CHCO adsorbed on Ir(211) | rev-vdW-DF2 | shortest interfacial C–Ir bond, adsorbate C to surface Ir 2.07 Å | shortest interfacial O–Ir bond, adsorbate O to surface Ir 2.10 Å | C–H bond length in the adsorbate 1.10 Å | d(C–C) in the adsorbate 1.45 Å | C–O bond length in the adsorbate 1.29 Å